Simulation summary

When the (001) facet of cubic MoAl₁₂ [Im3̄, #204] (11.4 Å thick film) is calculated with LDA (remark: doubtful: it includes the strain energy of another functional's geometry), the surface energy γ is 1.36 J/m^2.